Calculated properties

With r2SCAN+D3(BJ), we obtain for Ti2SiBiTe2 in P-4m2 a ΔHf of -0.39 eV per atom. With HSE06+D3, we obtain for C18H8N4O2 in C2/m (at 1.5 GPa) a maximum first-shell bond length around carbon of 1.476 angstrom and a ΔV/V0 of -7.411 %.